DFT results

SevenNet-0 (machine-learned potential) run on Ba4As2HBr (space group R-3m), +3% biaxial strain in the (0001) plane, other dimensions held (remark: doubtful: it relaxed to a cell whose proportions differ from the given one's by over 8%; without LO-TO splitting) finished: ω_max(Γ) = 597 cm^-1
vdW-DF2 run on MgHgGe₂As₄ (space group I4̄), +2.4% axial strain in the [001] direction (remark: without LO-TO splitting) finished: ω_max(Γ) = 268 cm^-1
r²SCAN run on TaNbRu4Ir2 (space group I4/mmm) (remark: without LO-TO splitting) finished: ω_max(Γ) = 238 cm^-1
r²SCAN run on MoW2N6 (space group C222), at 0.5 GPa (remark: without LO-TO splitting) finished: ω_max(Γ) = 1195 cm^-1